{"compound": "KCuMnS3", "space_group": "P21/m", "method": "r²SCAN", "electron occupation of the 3p subshell per potassium atom": 6.0, "barycentre of the filled part of the K 3p band referenced to the Fermi energy [eV]": -14.32, "electron occupation of the 3d subshell per copper atom": 9.6, "barycentre of the filled part of the Cu 3d band referenced to the Fermi energy [eV]": -2.67, "electron occupation of the 3d subshell per manganese atom": 5.3, "barycentre of the filled part of the Mn 3d band referenced to the Fermi energy [eV]": -3.88}
{"compound": "LaAcBiN", "space_group": "P4/nmm, #129", "method": "r²SCAN+rVV10", "electron occupation of the 5f subshell per actinium atom": 0.4, "normalized first moment of the occupied Ac 5f projected density of states about the VBM [eV]": -2.24, "electron occupation of the 6s subshell per bismuth atom": 1.6, "normalized first moment of the occupied Bi 6s projected density of states about the VBM [eV]": -10.00, "electron occupation of the 6p subshell per bismuth atom": 3.7, "normalized first moment of the occupied Bi 6p projected density of states about the VBM [eV]": -1.47}
{"compound": "In₄Sn₄Bi", "space_group": "I4/mmm, #139", "method": "r²SCAN", "electron occupation of the 5p subshell per tin atom": 2.2, "barycentre of the filled part of the Sn 5p band referenced to the Fermi energy [eV]": -3.11, "electron occupation of the 6s subshell per bismuth atom": 1.8, "barycentre of the filled part of the Bi 6s band referenced to the Fermi energy [eV]": -10.81, "electron occupation of the 6p subshell per bismuth atom": 3.0, "barycentre of the filled part of the Bi 6p band referenced to the Fermi energy [eV]": -3.00}
{"compound": "Ta₆W₅Al", "space_group": "Immm, #71", "method": "r²SCAN", "electron occupation of the 5d subshell per tantalum atom": 4.0, "barycentre of the filled part of the Ta 5d band referenced to the Fermi energy [eV]": -2.22, "electron occupation of the 5d subshell per tungsten atom": 5.0, "barycentre of the filled part of the W 5d band referenced to the Fermi energy [eV]": -2.07, "electron occupation of the 3p subshell per aluminum atom": 2.4, "barycentre of the filled part of the Al 3p band referenced to the Fermi energy [eV]": -3.11}
{"compound": "YAu₄Bi", "space_group": "P6/mmm, #191", "method": "r²SCAN", "electron occupation of the 4d subshell per yttrium atom": 2.2, "barycentre of the filled part of the Y 4d band referenced to the Fermi energy [eV]": -3.16, "electron occupation of the 5d subshell per gold atom": 9.7, "barycentre of the filled part of the Au 5d band referenced to the Fermi energy [eV]": -4.48, "electron occupation of the 6s subshell per bismuth atom": 1.9, "barycentre of the filled part of the Bi 6s band referenced to the Fermi energy [eV]": -11.23}
{"compound": "In2GeTe4", "space_group": "I-42m", "method": "r²SCAN+rVV10", "electron occupation of the 5s subshell per tellurium atom": 1.7, "barycentre of the filled part of the Te 5s band referenced to the Fermi energy [eV]": -11.75, "electron occupation of the 5p subshell per tellurium atom": 4.3, "barycentre of the filled part of the Te 5p band referenced to the Fermi energy [eV]": -3.24}
{"compound": "NdNiB₅O₁₀", "space_group": "P2₁/c, #14", "method": "r²SCAN+U", "electron occupation of the 2p subshell per oxygen atom": 4.9, "normalized first moment of the occupied O 2p projected density of states about the VBM [eV]": -3.17}
{"compound": "CsAuSiH6", "space_group": "P1", "method": "r²SCAN", "electron occupation of the 1s subshell per hydrogen atom": 1.2, "normalized first moment of the occupied H 1s projected density of states about the VBM [eV]": -2.89}
{"compound": "FeRu4Al5", "space_group": "P4/mmm", "method": "r²SCAN", "electron occupation of the 3d subshell per iron atom": 6.8, "barycentre of the filled part of the Fe 3d band referenced to the Fermi energy [eV]": -2.77, "electron occupation of the 4d subshell per ruthenium atom": 7.6, "barycentre of the filled part of the Ru 4d band referenced to the Fermi energy [eV]": -2.20, "electron occupation of the 3p subshell per aluminum atom": 2.1, "barycentre of the filled part of the Al 3p band referenced to the Fermi energy [eV]": -3.83}
{"compound": "Fe₁₀GaB₃", "space_group": "Fm-3m, #225", "method": "r²SCAN", "electron occupation of the 3d subshell per iron atom": 6.7, "barycentre of the filled part of the Fe 3d band referenced to the Fermi energy [eV]": -2.82, "electron occupation of the 4s subshell per gallium atom": 1.3, "barycentre of the filled part of the Ga 4s band referenced to the Fermi energy [eV]": -7.48, "electron occupation of the 4p subshell per gallium atom": 2.7, "barycentre of the filled part of the Ga 4p band referenced to the Fermi energy [eV]": -3.82}
{"compound": "C₂₄H₂₄N₂O₂", "space_group": "P-1, #2", "method": "r²SCAN+rVV10", "electron occupation of the 2p subshell per nitrogen atom": 3.8, "normalized first moment of the occupied N 2p projected density of states about the VBM [eV]": -5.03}
{"compound": "Sc3SiSe2", "space_group": "Immm", "method": "r²SCAN", "electron occupation of the 3d subshell per scandium atom": 1.9, "barycentre of the filled part of the Sc 3d band referenced to the Fermi energy [eV]": -3.02, "electron occupation of the 3p subshell per silicon atom": 3.4, "barycentre of the filled part of the Si 3p band referenced to the Fermi energy [eV]": -2.19, "electron occupation of the 4p subshell per selenium atom": 4.8, "barycentre of the filled part of the Se 4p band referenced to the Fermi energy [eV]": -4.78}
{"compound": "Li₂Y₂USe₆", "space_group": "C2/m, #12", "method": "r²SCAN+rVV10", "electron occupation of the 4d subshell per yttrium atom": 1.8, "electron occupation of the 6d subshell per uranium atom": 2.4, "electron occupation of the 5f subshell per uranium atom": 2.9, "normalized first moment of the occupied U 5f projected density of states about the VBM [eV]": -0.60, "electron occupation of the 4p subshell per selenium atom": 4.7, "normalized first moment of the occupied Se 4p projected density of states about the VBM [eV]": -2.41}
{"compound": "PdSb₂S₄", "space_group": "P2₁/c, #14", "method": "r²SCAN+rVV10", "electron occupation of the 4d subshell per palladium atom": 8.9, "normalized first moment of the occupied Pd 4d projected density of states about the VBM [eV]": -2.91, "electron occupation of the 5s subshell per antimony atom": 1.8, "normalized first moment of the occupied Sb 5s projected density of states about the VBM [eV]": -8.60, "electron occupation of the 5p subshell per antimony atom": 2.4, "electron occupation of the 3p subshell per sulfur atom": 4.5}
{"compound": "Rb₃CaMn₂Br₉", "space_group": "P-3m1, #164", "method": "r²SCAN+U+rVV10", "electron occupation of the 4p subshell per rubidium atom": 6.0, "normalized first moment of the occupied Rb 4p projected density of states about the VBM [eV]": -9.48, "electron occupation of the 3d subshell per manganese atom": 5.2, "normalized first moment of the occupied Mn 3d projected density of states about the VBM [eV]": -2.89, "electron occupation of the 4p subshell per bromine atom": 5.7, "normalized first moment of the occupied Br 4p projected density of states about the VBM [eV]": -1.40}
{"compound": "C₇H₄NO₄Rh", "space_group": "P2₁/c, #14", "method": "r²SCAN+rVV10", "electron occupation of the 2p subshell per nitrogen atom": 2.3, "normalized first moment of the occupied N 2p projected density of states about the VBM [eV]": -6.93, "electron occupation of the 1s subshell per hydrogen atom": 0.6, "normalized first moment of the occupied H 1s projected density of states about the VBM [eV]": -6.82, "electron occupation of the 4d subshell per rhodium atom": 7.8, "normalized first moment of the occupied Rh 4d projected density of states about the VBM [eV]": -3.15}
{"compound": "Y₂Ru", "space_group": "P-62m, #189", "method": "r²SCAN", "electron occupation of the 4d subshell per yttrium atom": 2.0, "barycentre of the filled part of the Y 4d band referenced to the Fermi energy [eV]": -1.92, "electron occupation of the 4d subshell per ruthenium atom": 7.6, "barycentre of the filled part of the Ru 4d band referenced to the Fermi energy [eV]": -1.81}
{"compound": "TiPt3Zn2", "space_group": "P-3m1", "method": "r²SCAN", "electron occupation of the 3d subshell per titanium atom": 2.8, "barycentre of the filled part of the Ti 3d band referenced to the Fermi energy [eV]": -3.10, "electron occupation of the 5d subshell per platinum atom": 9.2, "barycentre of the filled part of the Pt 5d band referenced to the Fermi energy [eV]": -3.82, "electron occupation of the 3d subshell per zinc atom": 10, "barycentre of the filled part of the Zn 3d band referenced to the Fermi energy [eV]": -7.61}
{"compound": "Ac₂NTeF", "space_group": "I-4m2, #119", "method": "r²SCAN+rVV10", "electron occupation of the 5s subshell per tellurium atom": 1.6, "normalized first moment of the occupied Te 5s projected density of states about the VBM [eV]": -10.33, "electron occupation of the 5p subshell per tellurium atom": 4.5, "normalized first moment of the occupied Te 5p projected density of states about the VBM [eV]": -1.99, "electron occupation of the 2p subshell per fluorine atom": 5.2, "normalized first moment of the occupied F 2p projected density of states about the VBM [eV]": -7.22}
{"compound": "Cs2Mo3As3", "space_group": "P-6m2", "method": "r²SCAN+rVV10", "electron occupation of the 4p subshell per arsenic atom": 3.9, "barycentre of the filled part of the As 4p band referenced to the Fermi energy [eV]": -2.47}
{"compound": "Ti2Nb3Al4", "space_group": "C2/m", "method": "r²SCAN", "electron occupation of the 3d subshell per titanium atom": 2.9, "barycentre of the filled part of the Ti 3d band referenced to the Fermi energy [eV]": -1.61, "electron occupation of the 4d subshell per niobium atom": 4.4, "barycentre of the filled part of the Nb 4d band referenced to the Fermi energy [eV]": -1.89, "electron occupation of the 3p subshell per aluminum atom": 2.3, "barycentre of the filled part of the Al 3p band referenced to the Fermi energy [eV]": -3.03}
{"compound": "Zr₆TiIn₅", "space_group": "P2/m, #10", "method": "r²SCAN", "electron occupation of the 5p subshell per indium atom": 2.3, "barycentre of the filled part of the In 5p band referenced to the Fermi energy [eV]": -2.52}
{"compound": "ScMoSi", "space_group": "Pnma, #62", "method": "r²SCAN", "electron occupation of the 3d subshell per scandium atom": 1.9, "barycentre of the filled part of the Sc 3d band referenced to the Fermi energy [eV]": -1.61, "electron occupation of the 4d subshell per molybdenum atom": 5.4, "barycentre of the filled part of the Mo 4d band referenced to the Fermi energy [eV]": -2.13, "electron occupation of the 3p subshell per silicon atom": 3.0, "barycentre of the filled part of the Si 3p band referenced to the Fermi energy [eV]": -2.83}
{"compound": "Y₂Au₄CdIn", "space_group": "P4/mmm, #123", "method": "r²SCAN", "electron occupation of the 5s subshell per indium atom": 1.3, "barycentre of the filled part of the In 5s band referenced to the Fermi energy [eV]": -5.90, "electron occupation of the 5p subshell per indium atom": 2.5, "barycentre of the filled part of the In 5p band referenced to the Fermi energy [eV]": -3.14}
{"compound": "Y₂RuAg", "space_group": "P4/mmm, #123", "method": "r²SCAN", "electron occupation of the 4d subshell per yttrium atom": 2.1, "barycentre of the filled part of the Y 4d band referenced to the Fermi energy [eV]": -1.90, "electron occupation of the 4d subshell per ruthenium atom": 7.5, "barycentre of the filled part of the Ru 4d band referenced to the Fermi energy [eV]": -1.54, "electron occupation of the 4d subshell per silver atom": 9.7, "barycentre of the filled part of the Ag 4d band referenced to the Fermi energy [eV]": -5.54}
{"compound": "Cs₂Ag₂PuTe₄", "space_group": "C2/m, #12", "method": "r²SCAN+rVV10", "electron occupation of the 5p subshell per cesium atom": 6.0, "normalized first moment of the occupied Cs 5p projected density of states about the VBM [eV]": -8.74, "electron occupation of the 4d subshell per silver atom": 9.9, "normalized first moment of the occupied Ag 4d projected density of states about the VBM [eV]": -3.93, "electron occupation of the 6d subshell per plutonium atom": 2.4, "electron occupation of the 5f subshell per plutonium atom": 5.2}
{"compound": "C14H14Cl2CuN2O2", "space_group": "P-1", "method": "r²SCAN+rVV10", "electron occupation of the 2p subshell per carbon atom": 2.6, "normalized first moment of the occupied C 2p projected density of states about the VBM [eV]": -5.55, "electron occupation of the 2p subshell per oxygen atom": 4.6, "normalized first moment of the occupied O 2p projected density of states about the VBM [eV]": -4.49, "electron occupation of the 3p subshell per chlorine atom": 5.7, "normalized first moment of the occupied Cl 3p projected density of states about the VBM [eV]": -1.64}
{"compound": "Ti₂TaNb", "space_group": "Cmcm, #63", "method": "r²SCAN", "electron occupation of the 3d subshell per titanium atom": 2.9, "barycentre of the filled part of the Ti 3d band referenced to the Fermi energy [eV]": -1.20, "electron occupation of the 5d subshell per tantalum atom": 4.1, "barycentre of the filled part of the Ta 5d band referenced to the Fermi energy [eV]": -1.63, "electron occupation of the 4d subshell per niobium atom": 4.5, "barycentre of the filled part of the Nb 4d band referenced to the Fermi energy [eV]": -1.61}
{"compound": "Co₆NiPd", "space_group": "C2/m, #12", "method": "r²SCAN", "electron occupation of the 3d subshell per cobalt atom": 7.7, "barycentre of the filled part of the Co 3d band referenced to the Fermi energy [eV]": -2.92, "electron occupation of the 3d subshell per nickel atom": 8.8, "barycentre of the filled part of the Ni 3d band referenced to the Fermi energy [eV]": -2.31, "electron occupation of the 4d subshell per palladium atom": 9.3, "barycentre of the filled part of the Pd 4d band referenced to the Fermi energy [eV]": -3.94}
{"compound": "Zr₅Ir₂Bi₂", "space_group": "Cmce, #64", "method": "r²SCAN", "electron occupation of the 4d subshell per zirconium atom": 3.0, "barycentre of the filled part of the Zr 4d band referenced to the Fermi energy [eV]": -2.26, "electron occupation of the 5d subshell per iridium atom": 7.9, "barycentre of the filled part of the Ir 5d band referenced to the Fermi energy [eV]": -3.23, "electron occupation of the 6s subshell per bismuth atom": 1.7, "barycentre of the filled part of the Bi 6s band referenced to the Fermi energy [eV]": -11.27}
{"compound": "TiVMoAl", "space_group": "F-43m, #216", "method": "r²SCAN", "electron occupation of the 3d subshell per titanium atom": 2.9, "barycentre of the filled part of the Ti 3d band referenced to the Fermi energy [eV]": -1.94, "electron occupation of the 3d subshell per vanadium atom": 3.9, "barycentre of the filled part of the V 3d band referenced to the Fermi energy [eV]": -1.78, "electron occupation of the 4d subshell per molybdenum atom": 5.4, "barycentre of the filled part of the Mo 4d band referenced to the Fermi energy [eV]": -2.28}
{"compound": "Cs₄(SH)₂Se", "space_group": "I4/mmm, #139", "method": "r²SCAN+rVV10", "electron occupation of the 5p subshell per cesium atom": 6.0, "normalized first moment of the occupied Cs 5p projected density of states about the VBM [eV]": -8.44, "electron occupation of the 1s subshell per hydrogen atom": 0.5, "normalized first moment of the occupied H 1s projected density of states about the VBM [eV]": -4.73, "electron occupation of the 4p subshell per selenium atom": 5.4, "normalized first moment of the occupied Se 4p projected density of states about the VBM [eV]": -0.19}